Simulation summary

## leiteite (zinc metaarsenite), As-on-Zn antisite defect
r²SCAN+rVV10 with HSE06 band edges results
remark: further charges may be stable
emission width at 300 K (hole capture at charge 0): 0.74 eV